We ran the study of a defect (r2SCAN, against HSE06's band edges) on F vacancy in tetragonal LaOF (space group P4/nmm) and found that its formation energy of the defect with the Fermi level at mid-gap, under growth conditions that favour it is -0.86 eV.
When Hf2N3O2Pa (space group Cmcm) is calculated with DFT-HSE06, the volume is 15 Å³/atom.
When Mn4O9Sb2 (space group Pbcn) is calculated with r2SCAN+U, the net magnetization is 0.0 μB per atom.
We ran DFT-r2SCAN on Sr2Pd2Al (space group Fdd2) and found that its formation enthalpy is -0.7 eV/atom.
We ran r2SCAN+rVV10 on GeIn2SeTe (space group P3m1) and found that its formation enthalpy is -0.4 eV/atom.
When Ta2MnAl3 (space group P63/mmc) is calculated with DFT-r2SCAN, the maximum on-site magnetic moment is 2.97 μ_B, the Js is 0.00 T, the magnitude of the spin polarization at the Fermi level is 0.00 % and the energy advantage of parallel spin alignment over the best alternative arrangement is -160 meV per magnetic atom.
When Pd5S2 (space group C2/c) is calculated with RPBE (remark: on (100)), the electrochemical double layer capacitance per unit area at the RPBE level is 13.2 μF/cm² and the RPBE potential of zero charge U_PZC is 0.37 V.
We ran r2SCAN+rVV10 on AsGeNb (space group P4/nmm) and found that its shear modulus is 95 GPa and its Young's modulus (Y) is 235 GPa.